Simulation summary

Task: estimate the HSE06 ΔSCF on r2SCAN+rVV10 geometries result for an F atom (bonded to C; one of 2 alike) of intact adsorbed hexafluorobutadiene on surface-hydroxylated m-ZrO₂(-111) (4.5 OH_br/nm²) (surface concentration Γ = 0.75 nm⁻²) (remark: not checked against measurements).
Answer: core-level F 1s binding-energy shift (relative to F bonded to C in gaseous C4F6, F-C 1.31 Å) -1.74 eV

Task: estimate the HSE06 ΔSCF on r2SCAN+rVV10 geometries result for an F atom (bonded to Cl; one of 2 alike) of intact adsorbed ClF3 on amorphous Al2O3 with 7.2 OH per nm² (coverage 0.90 per nm²) (remark: not checked against measurements; one small patch, and a learned potential made the glass; the surface is metastable, as it has a lower form; at best metastable, as a reacted form is lower; less sure, as electrons probably drifted into a level that the hole pulls down).
Answer: core-level F 1s binding-energy shift (relative to F bonded to Cl in gaseous ClF3, a mean over 2 such atoms) -2.65 eV

Task: estimate the PBEsol ΔSCF on r2SCAN+rVV10 geometries result for an F atom (bonded to 2 Ga of the surface) of reacted SF6 (split into F3S (with no bond to the surface) and 3 × F (on Ga)) on clean GaAs(110) (surface concentration Γ = 0.74 nm⁻²) (remark: not checked against measurements; other products may be lower).
Answer: core-level F 1s binding-energy shift (relative to F bonded to S in gaseous SF6) -5.32 eV

Task: estimate the PBEsol ΔSCF on r2SCAN+rVV10 geometries result for an F atom (in C5HF6O2; bonded to C; F-C 1.34 Å; one of 3 alike) of reacted hexafluoroacetylacetone (enol) (split into C5HF6O2 (on Ga and N) and H (on N)) on clean GaN(10-10) (surface concentration Γ = 1.01 nm⁻²) (remark: not checked against measurements; other products may be lower).
Answer: core-level F 1s binding-energy shift (relative to F bonded to C in gaseous Hhfac, F-C 1.35 Å) -1.94 eV

Task: estimate the PBEsol ΔSCF on r2SCAN+rVV10 geometries result for an F atom (bonded to 3 La of the surface; F-surface La 2.38 to 2.55 Å) of reacted NF3 (split into NO (with O from the slab, on La and O) and 3 × F (on La)) on bare hexagonal La2O3(0001) (coverage 0.83 per nm²) (remark: not checked against measurements; other products may be lower; a little less sure, as it converged slowly).
Answer: core-level F 1s binding-energy shift (relative to F bonded to N in gaseous NF3) -5.64 eV

Task: estimate the HSE06 ΔSCF on r2SCAN+rVV10 geometries result for an F atom (in F5W; bonded to W; accepting 2 H bonds from N; one of 4 alike) of reacted WF6 (split into F5H2NW (with NH2 from the slab, on N) and F (on Al)) on NH₂/H-terminated AlN(10-10) (one NH₂ on each top-layer Al, one H on each top-layer N) (surface concentration Γ = 1.08 nm⁻²) (remark: not checked against measurements; other products may be lower).
Answer: core-level F 1s binding-energy shift (relative to F bonded to W in gaseous WF6) -4.25 eV

Task: estimate the RPBE ΔSCF on r2SCAN+rVV10 geometries result for an F atom (in F3Si; bonded to Si) of reacted SiF4 (split into F3Si (on Ta) and F (on Ta)) on uncovered (110) face of tantalum (surface concentration Γ = 0.81 nm⁻²) (remark: not checked against measurements; other products may be lower).
Answer: core-level F 1s binding-energy shift (relative to F bonded to Si in gaseous SiF4, after adding the adsorbate-free surface's work function) -3.82 eV

Task: estimate the PBEsol ΔSCF on r2SCAN+rVV10 geometries result for an F atom (bonded to C, and to Hf of the surface; one of 2 alike) of intact adsorbed CHF3 on pristine (001) facet of m-HfO₂ (surface concentration Γ = 0.95 nm⁻²) (remark: not checked against measurements; the surface is metastable, as it has a lower form; a bond of the surface opens).
Answer: core-level F 1s binding-energy shift (relative to F bonded to C in gaseous CHF3) 0.24 eV

Task: estimate the HSE06 ΔSCF on r2SCAN geometries result for a substitutional fluorine impurity at the carbon site paired with a substitutional aluminum impurity at the silicon site (F_C–Al_Si) in 4H-SiC (4H polytype, charge 0, on the C site with 4 Si at 1.89 Å and the Si site with 4 C at 1.89 to 1.90 Å, atom: F with 1 Si at 1.70 Å and 1 Al at 1.85 Å, part of the defect) (remark: such values missed their lab check, which had only other elements).
Answer: core-level F 1s binding-energy shift (relative to F on C's site at charge +1) -0.53 eV

Task: estimate the r2SCAN ΔSCF on r2SCAN+rVV10 geometries result for an F atom (bonded to Mo; F-Mo 1.85 Å) of intact adsorbed MoF6 on bare Al(111) (coverage 0.91 per nm²) (remark: not checked against measurements; at best metastable, as a reacted form is lower).
Answer: core-level F 1s binding-energy shift (relative to F bonded to Mo in gaseous MoF6, after adding the adsorbate-free surface's work function) -5.27 eV, initial-state part of the F 1s shift (relative to F bonded to Mo in gaseous MoF6, after adding the adsorbate-free surface's work function) -2.43 eV and final-state (screening) part of the F 1s shift (relative to F bonded to Mo in gaseous MoF6, after adding the adsorbate-free surface's work function) -2.84 eV

Q: What does r2SCAN ΔSCF on r2SCAN+rVV10 geometries give for an F atom (bonded to Ti, and to Ti of the surface; one of 4 alike) of intact adsorbed TiF4 on clean TiN(100) (surface concentration Γ = 0.86 nm⁻²) (remark: not checked against measurements)?
A: The core-level F 1s binding-energy shift (relative to F bonded to Ti in gaseous TiF4, after adding the adsorbate-free surface's work function) is -4.82 eV, the initial-state part of the F 1s shift (relative to F bonded to Ti in gaseous TiF4, after adding the adsorbate-free surface's work function) is -2.21 eV and the final-state (screening) part of the F 1s shift (relative to F bonded to Ti in gaseous TiF4, after adding the adsorbate-free surface's work function) is -2.61 eV.

Task: estimate the r2SCAN ΔSCF on r2SCAN+rVV10 geometries result for an F atom (bonded to Si of the surface; F-surface Si 1.61 Å) of reacted MoF6 (split into F3Mo (on N) and 3 × F (on Si)) on bare β-Si3N4(0001) (coverage 0.67 per nm²) (remark: not checked against measurements; the surface is metastable, as it has a lower form; other products may be lower).
Answer: core-level F 1s binding-energy shift (relative to F bonded to Mo in gaseous MoF6) -1.08 eV, initial-state part of the F 1s shift (relative to F bonded to Mo in gaseous MoF6) -0.54 eV and final-state (screening) part of the F 1s shift (relative to F bonded to Mo in gaseous MoF6) -0.54 eV

Task: estimate the r2SCAN ΔSCF on r2SCAN+rVV10 geometries result for an F atom (bonded to Si of the surface; F-surface Si 1.60 Å; one of 2 alike) of reacted ClF3 (split into Cl (on Ge) and 3 × F (on Si)) on bare Si₀.₅Ge₀.₅(100) in the p(2×2) buckled-dimer reconstruction (surface concentration Γ = 0.82 nm⁻²) (remark: not checked against measurements; one random arrangement of the alloy; other products may be lower).
Answer: core-level F 1s binding-energy shift (relative to F bonded to Cl in gaseous ClF3, a mean over 3 such atoms) -2.82 eV, initial-state part of the F 1s shift (relative to F bonded to Cl in gaseous ClF3, a mean over 3 such atoms) -1.29 eV and final-state (screening) part of the F 1s shift (relative to F bonded to Cl in gaseous ClF3, a mean over 3 such atoms) -1.53 eV

Q: What does PBEsol ΔSCF on r2SCAN+rVV10 geometries give for an F atom (bonded to C; F-C 1.34 Å; one of 3 alike) of intact adsorbed hexafluoroacetylacetone (enol) on bare amorphous InGaZnO4 (coverage 0.86 per nm²) (remark: not checked against measurements; one small patch, and a learned potential made the glass; at best metastable, as a reacted form is lower; a bond of the surface opens)?
A: The core-level F 1s binding-energy shift (relative to F bonded to C in gaseous Hhfac, a mean over 3 such atoms) is -1.03 eV.

Q: What does PBEsol ΔSCF on r2SCAN+rVV10 geometries give for an F atom (in CF2; bonded to C; one of 2 alike) of reacted CF2 (inserted into a surface Si-Si bond) on Si(100)-(2×1):F with F–Si–Si–F dimers (surface concentration Γ = 0.85 nm⁻²) (remark: not checked against measurements; other products may be lower)?
A: The core-level F 1s binding-energy shift (relative to F bonded to C in gaseous CF2) is -3.42 eV.

Task: estimate the PBEsol ΔSCF on r2SCAN+rVV10 geometries result for an F atom (in HF, which has no bond to the surface; bonded to H; accepting 2 H bonds from O, donating an H bond to O) of reacted atomic F (turned into HF (with H from the slab, with no bond to the surface)) on α-cristobalite SiO₂(101) slab with single (Q3) silanols at a coverage of 4.9 nm⁻² (surface concentration Γ = 0.61 nm⁻²) (remark: not checked against measurements; other products may be lower; less sure, as electrons probably drifted into a level that the hole pulls down).
Answer: core-level F 1s binding-energy shift (relative to F bonded to H in gaseous HF) -2.29 eV

Task: estimate the PBEsol ΔSCF on r2SCAN+rVV10 geometries result for an F atom (in FN; bonded to N) of reacted NF3 (split into FN (on Cu) and 2 × F (on Cu)) on bare Cu(100) (coverage 0.99 per nm²) (remark: not checked against measurements; other products may be lower).
Answer: core-level F 1s binding-energy shift (relative to F bonded to N in gaseous NF3, after adding the adsorbate-free surface's work function) -6.36 eV

Q: What does PBEsol ΔSCF on r2SCAN+rVV10 geometries give for an F atom (bonded to N; one of 3 alike) of intact adsorbed NF3 on bare Co(0001) (coverage 1.19 per nm²) (remark: not checked against measurements; at best metastable, as a reacted form is lower)?
A: The core-level F 1s binding-energy shift (relative to F bonded to N in gaseous NF3, after adding the adsorbate-free surface's work function) is -3.83 eV.

Q: What does PBEsol ΔSCF on r2SCAN+rVV10 geometries give for an F atom (in F5Mo; bonded to Mo, and to Zn of the surface; F-Mo 2.01 Å, F-surface Zn 1.94 Å) of reacted MoF6 (split into F5MoO (with O from the slab, on Zn) and F (on Zn)) on bare wurtzite ZnO(10-10) (coverage 0.75 per nm²) (remark: not checked against measurements; other products may be lower)?
A: The core-level F 1s binding-energy shift (relative to F bonded to Mo in gaseous MoF6) is -2.35 eV.